compound & system & theory & remark & result \\
\hline
adsorbate-free W(100) & one impact of a neutral 15 eV He atom, incident along the normal, on a line that passes 1.87 Å from W at the top and 1.94 Å from W at the top, slab at 0 K & r2SCAN molecular dynamics & one trajectory, not a mean & greatest depth of the He (below the host's highest atom, negative above it) 0.41 Å; closest approach of the projectile to any W atom 1.15 Å; greatest recoil energy of any of the slab's W atoms 0.98 eV \\
the bcc W(110) / C40 NbSi2(0001) junction & listed from the bottom up, matched at 11:4 surface cells, strained by up to 2.1%, each crystal's close-packed rows turned from the last one's by 11° & r²SCAN & an idealized interface & net Bader charge per area of the lower W 0.4 e/nm²; net Bader charge per area of the upper NbSi2 -0.4 e/nm² \\
low-density a-InGaZnO4 model with ρ = 4.75 g·cm⁻³ & In atom (bonded to 5 O at 2.05 to 2.15 Å), sample 6, generated by quenching, no defect introduced & r²SCAN & such values missed their lab check, which had only other elements; a learned potential made the glass & quadrupole coupling C_Q of ¹¹⁵In 162 MHz; field-gradient asymmetry η 0.86 \\
monoclinic HfO2 & point defect S_O, charge -1, spin 1/2, on the O site with 3 Hf at a mean 2.08 Å, about C1 symmetry, nucleus: Hf with 7 O at 2.05 to 2.24 Å, 3.49 Å from the atom with the most spin & HSE06 & - & net spin on the atom (in its Voronoi cell) 0.013 electrons; net d spin on the atom (in its PAW sphere) 0.013 electrons \\